We ran PET-OMat-S (machine-learned potential) on FeCo2Ni in P4/mmm and found that its B0 is 174 GPa.
We ran SevenNet-0 (machine-learned potential) on Mg2Ta2O7 in C2/m and found that its B0 is 99 GPa.
We ran DFT-LDA on CdMgSeTe in R3m and found that its B0 is 50 GPa.
We ran MACE-MPA-0 (machine-learned potential) on Cu2ZnGeSTe3 in Cm and found that its B0 is 48 GPa.
When ScNbZr2Ti4As4 in Amm2 is calculated with MACE-MPA-0 (machine-learned potential), the B0 is 150 GPa.
When BaAu2 in P6/mmm (in the unit cell of BaGe2) is calculated with MACE-MPA-0 (machine-learned potential), the B0 is 54 GPa.
When Hf3PtS4Te4 in R3m is calculated with MACE-MPA-0 (machine-learned potential), the B0 is 32 GPa.
We ran DFT (PBEsol) on Ag3TeS3F in R3m and found that its B0 is 41 GPa.